At the r²SCAN-D4//ωB97X-D3(BJ) level, the gas-phase ligand exchange via proton transfer ScBr$_{3}$ + HN(CH$_{3}$)$_{2}$ → Sc(N(CH$_{3}$)$_{2}$)Br$_{2}$ + HBr (remark: the same calculation in ωB97M-V missed its lab check on transition metals' reaction enthalpies) shows a reaction enthalpy at 298 K of 76.6 kJ/mol.
At the CCSD(T)//ωB97X-D3(BJ) level, the bimolecular gas-phase exchange ReCl$_{5}$ + BH$_{3}$ → ReHCl$_{4}$ + BH$_{2}$Cl (remark: not checked against measurements; strong spin-orbit coupling is left out) shows a reaction enthalpy at 298 K of -37.6 kJ/mol.
At the ωB97M-V//ωB97X-D3(BJ) level, the gas-phase silylation Ti(CH3)2Cp2 + SiH4 → Ti(SiH3)(CH3)2Cp + CpH (remark: not checked against measurements) shows a reaction enthalpy at 298 K of 168.0 kJ/mol, a Gibbs energy of reaction at 100 °C and 1 bar of 136.4 kJ/mol, a Gibbs energy of reaction at 200 °C and 1 bar of 128.3 kJ/mol, a Gibbs energy of reaction at 300 °C and 1 bar of 120.3 kJ/mol and a Gibbs energy of reaction at 400 °C and 1 bar of 112.3 kJ/mol.
At the CCSD(T)//ωB97X-D3(BJ) level, the homogeneous gas-phase protolytic reaction between B(CH$_{3}$)$_{3}$ and CH$_{3}$SH producing B(CH$_{3}$)$_{2}$(SCH$_{3}$) and CH$_{4}$ shows a reaction enthalpy at 298 K of -91.8 kJ/mol.
According to r²SCAN-D4//ωB97X-D3(BJ), the homogeneous gas-phase protolytic reaction between Mo(NH$_{2}$)$_{3}$Cl and NH$_{3}$ producing Mo(NH$_{2}$)$_{4}$ and HCl (remark: the same calculation in ωB97M-V missed its lab check on transition metals' reaction enthalpies) has a reaction enthalpy at 298 K of 105.4 kJ/mol.
According to CCSD(T)//ωB97X-D3(BJ), the bimolecular gas-phase exchange ReF$_{6}$ + AlI$_{3}$ → ReF$_{5}$I + AlFI$_{2}$ (remark: not checked against measurements; strong spin-orbit coupling is left out) has a reaction enthalpy at 298 K of -37.8 kJ/mol.
At the PW6B95-D3(BJ)//ωB97X-D3(BJ) level, the gas-phase reaction Hf(CH3O)(MeCp)2(CH3) + cyclo[OSiH2OSiH2OSiH2] → Hf(OSiH2OSiH2OSiH2CH3)(CH3O)(MeCp)2 (second reactant: a molecular model of a siloxane ring of three Si; surface modeled: silica) (remark: not checked against measurements) shows a reaction enthalpy at 298 K of -112.1 kJ/mol.
According to r²SCAN-D4//ωB97X-D3(BJ), the gas-phase oxidative addition Mo(CH2CHCHCH2)2 + H2O → MoH(CH2CHCHCH2)2(OH) (remark: the same calculation in ωB97M-V missed its lab check on transition metals' reaction enthalpies) has a reaction enthalpy at 298 K of -121.3 kJ/mol.
At the ωB97M-V//ωB97X-D3(BJ) level, the gas-phase protolysis Ni(CH2CHCH2)2 + HI → Ni(CH2CHCH2)I + CH3CHCH2 (remark: this method missed its lab check on transition metals' reaction enthalpies) shows a reaction enthalpy at 298 K of -44.2 kJ/mol, a Gibbs energy of reaction at 100 °C and 1 bar of -65.9 kJ/mol, a Gibbs energy of reaction at 200 °C and 1 bar of -71.0 kJ/mol, a Gibbs energy of reaction at 300 °C and 1 bar of -75.8 kJ/mol and a Gibbs energy of reaction at 400 °C and 1 bar of -80.4 kJ/mol.
At the r²SCAN-D4//ωB97X-D3(BJ) level, the gas-phase protolysis Hf(N(CH3)2)3Cp + CH3OH → Hf(N(CH3)2)2(CH3O)Cp + HN(CH3)2 (remark: the same calculation in ωB97M-V missed its lab check on transition metals' reaction enthalpies) shows a reaction enthalpy at 298 K of -73.7 kJ/mol.
According to CCSD(T)//ωB97X-D3(BJ), the bimolecular gas-phase exchange Co(CH$_{2}$CHCH$_{2}$)(CO)$_{3}$ + SiCl$_{4}$ → CoCl(CO)$_{3}$ + SiCl$_{3}$CH$_{2}$CHCH$_{2}$ (remark: not checked against measurements; a large T1 diagnostic) has a reaction enthalpy at 298 K of 68.5 kJ/mol.
At the PBE0-D3(BJ)//ωB97X-D3(BJ) level, the gas-phase oxidative addition MoHCp(CO)2 + H2 → MoH3Cp(CO)2 (remark: the same calculation in ωB97M-V missed its lab check on transition metals' reaction enthalpies) shows a reaction enthalpy at 298 K of -116.0 kJ/mol.
According to CCSD(T)//ωB97X-D3(BJ), the oxidative addition reaction Ni(CO)$_{3}$ + Cl$_{2}$ → NiCl$_{2}$(CO)$_{3}$ in the gas phase (remark: the same calculation in ωB97M-V missed its lab check on transition metals' reaction enthalpies) has a reaction enthalpy at 298 K of -150.8 kJ/mol.
According to CCSD(T)//ωB97X-D3(BJ), the bimolecular gas-phase exchange Pt(CH$_{2}$CHCH$_{2}$)$_{2}$ + SiCl(CH$_{3}$)$_{3}$ → Pt(CH$_{2}$CHCH$_{2}$)Cl + Si(CH$_{2}$CHCH$_{2}$)(CH$_{3}$)$_{3}$ (remark: not checked against measurements) has a reaction enthalpy at 298 K of 89.0 kJ/mol.
At the PW6B95-D3(BJ)//ωB97X-D3(BJ) level, the bimolecular gas-phase exchange ZrH$_{2}$Cl$_{2}$ + AlH$_{3}$ → ZrH$_{3}$Cl + AlH$_{2}$Cl (remark: not checked against measurements) shows a reaction enthalpy at 298 K of 57.1 kJ/mol.
At the PBE0-D3(BJ)//ωB97X-D3(BJ) level, the bimolecular gas-phase exchange ReF$_{6}$ + SiCl$_{4}$ → ReClF$_{5}$ + SiCl$_{3}$F (remark: not checked against measurements; strong spin-orbit coupling is left out) shows a reaction enthalpy at 298 K of -42.2 kJ/mol.
At the PW6B95-D3(BJ)//ωB97X-D3(BJ) level, the oxidative addition reaction Pt(CH$_{2}$CHCH$_{2}$)$_{2}$ + CH$_{4}$ → PtH(CH$_{2}$CHCH$_{2}$)$_{2}$(CH$_{3}$) in the gas phase (remark: the same calculation in ωB97M-V missed its lab check on transition metals' reaction enthalpies; a species has a lower, rearranged form) shows a reaction enthalpy at 298 K of 125.6 kJ/mol.
According to PW6B95-D3(BJ)//ωB97X-D3(BJ), the gas-phase abstraction Si(CH3)3(N(CH3)2) + NH2 → Si(CH3)3(N(CH2)(CH3)) + NH3 has a reaction enthalpy at 298 K of -72.7 kJ/mol.
According to ωB97M-V//ωB97X-D3(BJ), the gas-phase protolysis Sc(NH2)Br2 + NH3 → Sc(NH2)2Br + HBr (remark: this method missed its lab check on transition metals' reaction enthalpies) has a reaction enthalpy at 298 K of 105.3 kJ/mol, a Gibbs energy of reaction at 100 °C and 1 bar of 104.3 kJ/mol, a Gibbs energy of reaction at 200 °C and 1 bar of 103.3 kJ/mol, a Gibbs energy of reaction at 300 °C and 1 bar of 102.1 kJ/mol and a Gibbs energy of reaction at 400 °C and 1 bar of 100.7 kJ/mol.
At the ωB97M-V//ωB97X-D3(BJ) level, the oxidative addition reaction CoCl$_{2}$ + SiH$_{2}$Cl$_{2}$ → CoH(SiHCl$_{2}$)Cl$_{2}$ in the gas phase (remark: this method missed its lab check on transition metals' reaction enthalpies; a species has a lower, rearranged form) shows a reaction enthalpy at 298 K of 235.7 kJ/mol, a Gibbs energy of reaction at 100 °C and 1 bar of 281.8 kJ/mol, a Gibbs energy of reaction at 200 °C and 1 bar of 294.5 kJ/mol, a Gibbs energy of reaction at 300 °C and 1 bar of 306.9 kJ/mol and a Gibbs energy of reaction at 400 °C and 1 bar of 319.2 kJ/mol.
At the r²SCAN-D4//ωB97X-D3(BJ) level, the homogeneous gas-phase protolytic reaction between NiCl$_{2}$ and CH$_{3}$CH$_{2}$OH producing Ni(CH$_{3}$CH$_{2}$O)Cl and HCl (remark: the same calculation in ωB97M-V missed its lab check on transition metals' reaction enthalpies) shows a reaction enthalpy at 298 K of 42.1 kJ/mol.
According to PW6B95-D3(BJ)//ωB97X-D3(BJ), the addition RuO$_{4}$(g) + GeH$_{4}$(g) → RuO$_{2}$(GeH$_{3}$O)(OH)(g) (remark: not checked against measurements) has a reaction enthalpy at 298 K of -264.1 kJ/mol.
At the PW6B95-D3(BJ)//ωB97X-D3(BJ) level, the gas-phase ligand exchange MoO2(acac)2 + AlCl3 → MoO2(acac)Cl + Al(acac)Cl2 (acac: acetylacetonate) (remark: not checked against measurements) shows a reaction enthalpy at 298 K of -126.1 kJ/mol.
According to PW6B95-D3(BJ)//ωB97X-D3(BJ), the gas-phase ligand exchange WH(O)Cl3 + AlH3 → WH2(O)Cl2 + AlH2Cl (remark: not checked against measurements) has a reaction enthalpy at 298 K of -88.3 kJ/mol.
At the ωB97M-V//ωB97X-D3(BJ) level, the homogeneous gas-phase protolytic reaction between ScBr$_{3}$ and CH$_{3}$SH producing Sc(CH$_{3}$S)Br$_{2}$ and HBr (remark: this method missed its lab check on transition metals' reaction enthalpies) shows a reaction enthalpy at 298 K of 73.7 kJ/mol, a Gibbs energy of reaction at 100 °C and 1 bar of 76.5 kJ/mol, a Gibbs energy of reaction at 200 °C and 1 bar of 77.5 kJ/mol, a Gibbs energy of reaction at 300 °C and 1 bar of 78.4 kJ/mol and a Gibbs energy of reaction at 400 °C and 1 bar of 79.2 kJ/mol.
According to CCSD(T)//ωB97X-D3(BJ), the homogeneous gas-phase protolytic reaction between TiHI$_{3}$ and H$_{2}$ producing TiH$_{2}$I$_{2}$ and HI (remark: the same calculation in ωB97M-V missed its lab check on transition metals' reaction enthalpies) has a reaction enthalpy at 298 K of 191.0 kJ/mol.
According to PW6B95-D3(BJ)//ωB97X-D3(BJ), the homogeneous gas-phase protolytic reaction between WCl$_{6}$ and H$_{2}$O$_{2}$ producing W(OOH)Cl$_{5}$ and HCl (remark: the same calculation in ωB97M-V missed its lab check on transition metals' reaction enthalpies) has a reaction enthalpy at 298 K of -22.5 kJ/mol.
According to PBE0-D3(BJ)//ωB97X-D3(BJ), the oxidative addition reaction RhH(CO)$_{3}$ + CH$_{3}$OH → RhH$_{2}$(CH$_{3}$O)(CO)$_{3}$ in the gas phase (remark: the same calculation in ωB97M-V missed its lab check on transition metals' reaction enthalpies) has a reaction enthalpy at 298 K of 82.5 kJ/mol.
According to PBE0-D3(BJ)//ωB97X-D3(BJ), the insertion channel of the gas-phase SiCl$_{2}$ + Si(CH$_{3}$)$_{4}$ reaction leading to CH$_{3}$Si(CH$_{3}$)$_{2}$SiCl$_{2}$CH$_{3}$ has a reaction enthalpy at 298 K of -171.4 kJ/mol.
According to r²SCAN-D4//ωB97X-D3(BJ), the gas-phase abstraction Ru(MeCp)2 + CH3 → Ru(cyclo[C(CH2)CHCHCHCH])(MeCp) + CH4 (remark: the same calculation in ωB97M-V missed its lab check on transition metals' reaction enthalpies) has a reaction enthalpy at 298 K of -55.4 kJ/mol.
According to PW6B95-D3(BJ)//ωB97X-D3(BJ), the homogeneous gas-phase protolytic reaction between WO$_{2}$Cl$_{2}$ and HBr producing WO$_{2}$BrCl and HCl (remark: the same calculation in ωB97M-V missed its lab check on transition metals' reaction enthalpies) has a reaction enthalpy at 298 K of -3.1 kJ/mol.
According to PBE0-D3(BJ)//ωB97X-D3(BJ), the bimolecular gas-phase exchange WH$_{2}$(O)Cl$_{2}$ + AlH$_{3}$ → WH$_{3}$(O)Cl + AlH$_{2}$Cl (remark: not checked against measurements) has a reaction enthalpy at 298 K of -59.0 kJ/mol.